DFT-HSE06 run on ZrTiSr2O6 [C2/m, monoclinic] finished: mean atomic volume = 12.8 A^3/atom
SevenNet-l3i5 (machine-learned potential) run on NaYAs2O7 [C2] finished: heat of formation = -1.96 eV/atom
DFT-PBEsol run on In2Au3Ni [P-3m1, trigonal] (remark: without LO-TO splitting) finished: ω_max(Γ) = 164 cm^-1
PET-OMAD-S (machine-learned potential) run on InAl4As3Sb2 [Imm2] (remark: without LO-TO splitting) finished: ω_max(Γ) = 350 cm^-1
EV93 run on yttrium orthotantalate [P4/nbm, tetragonal] finished: electron effective mass = 3.13 m0
sX-LDA run on SnPbSe2 [P4/mmm, tetragonal], +0.8% (001) biaxial strain finished: energy difference ΔE with respect to the unstrained lattice = 1.612 meV/atom, mean in-plane stress (negative in compression) = 1.212 GPa
DFT-r2SCAN run on cobalt phosphoselenide [Pmn21, orthorhombic] finished: a-axis length = 3.477 angstrom, lattice constant b = 4.606 angstrom, c-axis length = 5.568 angstrom, crystal density = 6.289 g/cc, average nearest-neighbour interatomic distance = 2.270 angstrom [measured: CoPSe (pyrite type, high-pressure modification, Pa-3): density 6.29 g/cm³ (298 K, X-ray density)]
DFT-r2SCAN run on Sr2Ru4Si3Ge [Amm2] finished: average DOS within approximately ±0.2 eV of the Fermi level = 0.364 states/eV per atom
DFT-r2SCAN run on Cd3Mg2Se2S3 [Cm, monoclinic] finished: static k value = 8.1
DFT-r2SCAN run on LaCsO2 [R-3m, rhombohedral] (remark: without LO-TO splitting) finished: ω_max(Γ) = 415 cm^-1
PET-MAD-S 1.6 (machine-learned potential) run on LuRbTe2 [P63/mmc, hexagonal] finished: C44 = 20.25 GPa, isotropic Poisson ratio (VRH) = 0.225, speed of sound (longitudinal, polycrystalline) = 3.141 km/s, polycrystalline transverse sound velocity = 1.872 km/s, Debye temperature (elastic) = 187.0 K
rev-vdW-DF2 run on SrSn2Te3 [P-3m1], on the lattice of CaSn2Te3 finished: calculated Eg (direct) = 0.622 eV
DFT-PBEsol run on PtCu2In [P4/mmm] (remark: without LO-TO splitting) finished: ω_max(Γ) = 214 cm^-1
PET-OMat-S (machine-learned potential) run on GaPTe2 [R-3m, rhombohedral] finished: compression modulus = 58 GPa
PET-OMAD-S (machine-learned potential) run on CuMgSr [P4/nmm, tetragonal] finished: softest optical mode frequency at q = 0 (negative if unstable) = 84.78 cm^-1
HISS run on Ti2Se3 [R-3c, rhombohedral], +1% (0001) biaxial strain finished: energy difference ΔE with respect to the unstrained lattice = 1.516 meV/atom, mean in-plane stress (negative in compression) = 1.127 GPa